Calculated properties

At the r²SCAN level, an O atom (bonded to 1 In, 1 Ga and 2 Zn; 2.49 Å from the defect) at interstitial H (charge -1; as H on metal; nearest metals Zn at 1.7 Å, In at 2.0 Å, Ga at 2.4 Å, Zn at 3.0 Å and Ga at 3.1 Å) in a-InGaZnO4 (cooling rate 3 K/ps) (remark: such values missed their lab check; a learned potential made the glass; usually not the lowest form at this charge) shows an oxygen-17 quadrupolar coupling C_Q of 2.40 MHz and an EFG asymmetry parameter η of 0.36.